Simulation summary

crystal	case	functional	remark	share of the named motion in the band [%]
low-cristobalite SiO2(101) (single-silanol coverage: 4.9 nm⁻²)	band of the torsion of OH bonded to Si (mixed with the bend of OH bonded to Ru; the higher in wavenumber of 2 such; one mode per cell) at the reacting site after the step O-Ru(C5H5)(CO)2* + H2O → O-Ru(OH)(CO)2* + CpH (earlier: RuCpEt(CO)2 binds at O-H and loses Et as C2H6), 1.6 nm² cell	r2SCAN+rVV10	the product may have lower forms	51